amorphous InGaZnO₄ (a-InGaZnO₄), O atom (bonded to 2 In, 1 Ga and 1 Zn; 3.27 Å from the defect) at an O vacancy (charge 0; the missing O was bonded to 1 Ga and 3 Zn; nearest metals Zn at 1.7 Å, Zn at 1.8 Å, Ga at 1.8 Å, Zn at 2.6 Å and In at 3.4 Å); HSE06 on r²SCAN geometries (remark: such values missed their lab check; a learned potential made the glass); quadrupole coupling C_Q of ¹⁷O: 2.20 MHz